According to PBEsol on HSE06 bands + SOC, lithium barium silver phosphide (LiBa₂AgP₂) in P6̄m2 has a mean mobility of electrons over crystal directions at 300 K of 49.57 cm2/V·s, a basal-plane electron mobility at 300 K of 63.98 cm2/V·s, a μ_e,∥c (300 K) of 20.74 cm2/V·s, a Tr(μ_h)/3 at T = 300 K of 106.9 cm2/V·s, an in-plane (ab) hole mobility at 300 K of 144.4 cm2/V·s and a c-axis hole mobility at 300 K of 31.94 cm2/V·s.

At the PBEsol on HSE06 bands + SOC level, InGaSSe in R3m shows a mean mobility of electrons over crystal directions at 300 K of 590.2 cm2/V·s, a basal-plane electron mobility at 300 K of 551.4 cm2/V·s, a μ_e,∥c (300 K) of 667.8 cm2/V·s, a mean μ_e in the strained plane at 300 K of 551.4 cm2/V·s, a 300 K electron mobility, perpendicular to the plane of strain of 667.8 cm2/V·s and a Tr(μ_h)/3 at T = 300 K of 79.25 cm2/V·s.

At the PBEsol on HSE06 bands + SOC level, magnesium zinc oxide (MgZn₂O₃) in I4̄m2 (remark: doubtful) shows a mean mobility of electrons over crystal directions at 300 K of 243.9 cm2/V·s, a basal-plane electron mobility at 300 K of 245.5 cm2/V·s, a μ_e,∥c (300 K) of 240.8 cm2/V·s, a mean μ_e in the strained plane at 300 K of 245.5 cm2/V·s and a 300 K electron mobility, perpendicular to the plane of strain of 240.8 cm2/V·s.

According to PBEsol on HSE06 bands + SOC, ordered Sn₀.₂₅Ge₀.₁₂₅Si₀.₆₂₅ in P4̄2m has a mean mobility of electrons over crystal directions at 300 K of 18280 cm2/V·s, a basal-plane electron mobility at 300 K of 16100 cm2/V·s, a longitudinal electron mobility (parallel to stress, 300 K) of 16100 cm2/V·s and an average μ_e perpendicular to the stress direction at T = 300 K of 19360 cm2/V·s.